Simulation summary

the AlIn2P3 (100) surface (I-4m2) (thickness t = 8.1 Å) was studied in LDA (remark: doubtful: it includes the strain energy of another functional's geometry), where its surface formation energy equals 0.86 J m⁻².

Within PBE+D3(BJ), a neutral Se vacancy (site 2 of 6) in WMoSe3Te (P3m1) (36-atom cell) is found to have an average outward relaxation of the first-neighbor shell around the defect of 0.074 angstrom and a largest atomic shift in the host crystal of 0.159 angstrom.

the LiORb (11-20) surface (P6_3/mmc) (thickness t = 3.4 Å) was studied in LDA, where its ionization potential equals 2.10 eV.

MnCo3 (Pm-3m) was studied in PBEsol, where its atomic volume equals 10.2 Å3/atom.

Within LDA, neutral vanadium on the Zr site in C15 V2Zr (24-atom simulation cell) is found to have a density of states N(E) averaged over approximately E_F ± 0.4 eV of 1.819 states/eV per atom.

TiNbLi2 (P4/mmm) was studied in PBE, where its atomic volume equals 15.5 Å3/atom.

Within PBE, a (001) slab of InO4Ta (~8 Å thick, outermost O replaced by Se) is found to have an ionization potential of 5.84 eV.

the rhombohedral GeTe (11-20) surface (thickness t = 16.9 Å) was studied in SCAN, where its ionization potential equals 4.90 eV.

Within PBEsol, the D03 Fe3Ni (110) surface (thickness t = 6.0 Å) is found to have a density of states N(E) averaged over approximately E_F ± 0.2 eV of 1.052 states/eV per atom, a spin polarisation near the Fermi level of -61.79 % and a maximum site-projected spin moment of 2.785 μB.

the ordered Hf0.5Zr0.5O2 (010) surface (Pc) (thickness t = 10.1 Å) was studied in PBE, where its avg. NN distance r_NN equals 2.065 angstrom, its slab thickness between the outermost nuclei equals 9.366 angstrom and its minimum interatomic distance equals 1.961 angstrom.

Within r2SCAN+D3(BJ)-ATM, a neutral Cd vacancy in CdCl2 (R-3m) (48-atom cell) is found to have a total magnetization of the cell of 2 μB and a maximum site-projected spin moment of 0.213 μB.

The (100) surface of LiCuO (I4/mmm) (8.5 Å film) was studied in PBE, where its avg. NN distance r_NN equals 1.868 angstrom, its slab thickness between the outermost nuclei equals 7.884 angstrom and its minimum interatomic distance equals 1.837 angstrom.

the ordered PtGe0.5Si0.5 (100) surface (Pmma) (thickness t = 7.4 Å) was studied in r2SCAN+rVV10 (remark: doubtful), where its work function Φ equals 5.06 eV.

Th (Fm-3m) was studied in PBEsol, where its density of states N(E) averaged over approximately E_F ± 0.2 eV equals 1.361 states/eV per atom and its average Fermi velocity equals 6.390 10⁵ m/s.

Within rSCAN, Nb2MoSi6 (C222) is found to have a density of states N(E) averaged over approximately E_F ± 0.4 eV of 0.295 states/eV per atom.

Within PBE0@PBE, a nanosheet of AlInSeTe (P3m1) (thickness 1 layer) (remark: doubtful) is found to have an ionization potential of 6.90 eV.